Computed values

| Compound | Symmetry | System | Theory | Lowest optical phonon at the zone centre (negative if imaginary) [cm⁻¹] |
|---|---|---|---|---|
| Cd₂CaP₂ | P3̄m1 | -1.6% uniaxial deformation along [112̄0] | DFT (PBEsol) | 77.99 |